r²SCAN+rVV10 predicts that orthorhombic (oIII, Pca2_1) HfO2 with 1.56% of its oxygen sites left vacant without charge compensation ((111) film at -2% biaxial strain, Hf32O63 cell) has a calculated density of 10.820 g/cc and an effective phonon frequency of the polar modes of 328 cm-1. PBEsol predicts that randomly placed Ni vacancies in NiSi (No. 62) (6.2 per 100 lattice sites, or 12% of the Ni sites) (remark: a cell changed shape, which a film might not allow) has a theoretical density of 5.75 g/cc and a volume change relative to the perfect crystal with the same number of lattice sites (uncertainty at least 0.5 percentage points) of -3.0 %. r²SCAN+rVV10 predicts that polar orthorhombic HfO2 (space group Pca2_1) with 3.12% of the cations replaced by Nb and 1.56% of the anions replaced by N (stress-free, one quasi-random Hf31NbO63N cell) has a calculated density of 10.434 g/cc and an effective phonon frequency of the polar modes of 311 cm-1. PBEsol predicts that randomly placed V vacancies in Si2V (No. 180) (12.2 per 100 lattice sites, or 37% of the V sites) has a theoretical density of 4.03 g/cc and a volume change relative to the perfect crystal with the same number of lattice sites (uncertainty at least 0.5 percentage points) of -2.3 %. RPBE on rescaled r²SCAN cells predicts that amorphous WN (without spin) (remark: not checked against measurements; a learned potential made the glass) has a ρ_m of 13.61 g/cc. PBEsol gives randomly placed Rh atoms on Si sites in RhSi (No. 62) (3.0 per 100 lattice sites, or 6% of the Si sites) (remark: a cell changed shape, which a film might not allow) a theoretical density of 8.31 g/cc and a volume change relative to the perfect crystal with the same number of lattice sites (uncertainty at least 0.5 percentage points) of 0.2 %. r²SCAN+rVV10 predicts that Tm-doped monoclinic ZrO2 (P21/c) with Tm on 12.5% of cation sites and charge-compensating vacancies on 3.12% of O sites (stress-free, one quasi-random Zr28Tm4O62 cell) has a calculated density of 6.118 g/cc and an effective phonon frequency of the polar modes of 343 cm-1. r²SCAN+rVV10 gives tetragonal (P42/nmc) ZrO2:Sc with Sc at a cation-site fraction of 6.25% and compensating V_O at an O-site fraction of 1.56% (clamped to the polar phase's (111) plane at -1% biaxial strain, in its own lowest orientation, one quasi-random Zr30Sc2O63 cell) a calculated density of 5.978 g/cc and an effective phonon frequency of the polar modes of 215 cm-1. PBEsol predicts that randomly placed Si vacancies in PtSi (No. 62) (3.0 per 100 lattice sites, or 6% of the Si sites) (remark: the perfect host distorts too) has a theoretical density of 12.6 g/cc and a volume change relative to the perfect crystal with the same number of lattice sites (uncertainty at least 0.5 percentage points) of -2.0 %. r²SCAN+rVV10 gives wurtzite AlN with 8.33% Ca and 8.33% Zr on the cation sublattice ((0001) film at +2% biaxial strain, one quasi-random Al40Ca4Zr4N48 cell) a calculated density of 3.427 g/cc, an effective frequency of polar phonons polarized perpendicular to c of 584 cm-1 and an effective polar phonon frequency for E ∥ c of 509 cm-1. rev-vdW-DF2 predicts that solid Cu3(C5HF6N2)3 (C5HF6N2 has SMILES FC(F)(F)c1cc(C(F)(F)F)[n-]n1) (molecular crystal, space group P-1, 2 formula units per primitive cell) has a crystal density of 2.384 g/cc and a lowest zone-center optical phonon frequency of 15 cm-1. r²SCAN+rVV10 gives polar orthorhombic Hf0.5Zr0.5O2 with Ge substituting for 6.25% of the cations ((001) film at -2% biaxial strain, one quasi-random Hf15Zr15Ge2O64 cell) a calculated density of 8.323 g/cc and an effective phonon frequency of the polar modes of 319 cm-1. PBEsol predicts that randomly placed Cu atoms on Ru sites in RuAl (Pm-3m) (2.8 per 100 lattice sites, or 6% of the Ru sites) has a theoretical density of 7.93 g/cc and a volume change relative to the perfect crystal with the same number of lattice sites (uncertainty at least 0.5 percentage points) of 0.0 %. r²SCAN+rVV10 predicts that wurtzite Al0.75Sc0.25N with 8.33% Ca and 8.33% Zr on the cation sublattice (stress-free, one quasi-random Al28Sc12Zr4Ca4N48 cell) has a calculated density of 3.561 g/cc, an effective frequency of polar phonons polarized perpendicular to c of 577 cm-1 and an effective polar phonon frequency for E ∥ c of 449 cm-1. r²SCAN+rVV10 predicts that HfO2 (polar orthorhombic Pca2₁) doped with Gd on 12.5% of the cation sublattice and charge-balanced by vacancies on 3.12% of O sites ((111) film at -2% biaxial strain, one quasi-random Hf28Gd4O62 cell) has a calculated density of 10.272 g/cc and an effective phonon frequency of the polar modes of 303 cm-1. PBEsol gives randomly placed N atoms on C sites in CTa (No. 225) (12.0 per 100 lattice sites, or 24% of the C sites) a theoretical density of 14.8 g/cc and a volume change relative to the perfect crystal with the same number of lattice sites (uncertainty at least 0.5 percentage points) of -0.8 %.